First-principles data

| formula | theory | remark | result |
|---|---|---|---|
| Cmc21 K2Se3(100) on Pnma YF3(010) | r²SCAN+rVV10 | - | ideal work of separation 0.304 J m-2; minimum atom–atom distance between film and substrate 2.62 Å; interfacial dipole 0.0918 eV |
| film of orthorhombic Ni2Si(001) on monoclinic HfZrO4(001) [ferroelectric hafnia (100)], lattice match 4 | r²SCAN+rVV10 with HSE06 band edges | this method failed a lab check: a barrier's change between two metals on one substrate | electron Schottky barrier 1.12 eV; hole Schottky barrier 4.60 eV |